bare Cu(111) surface, MoCl5 adsorbed on a full inhibitor layer of ethanol (bound by EtOH → C2H5O* + ½ H2; 4.7 per nm²), less one molecule per cell,, A = 1.48 nm² per cell / r2SCAN+rVV10 (remark: the inhibitors move aside, over an unknown barrier) / nearest-neighbor distance from the molecule's Cl to surface Cu 2.35 Å / nearest-neighbor distance from the molecule's Mo to surface Cu 2.61 Å / vertical distance of the precursor's Mo above the undisturbed layer's highest heavy atom -0.9 Å / total Bader charge of the adsorbed molecule -1.38 e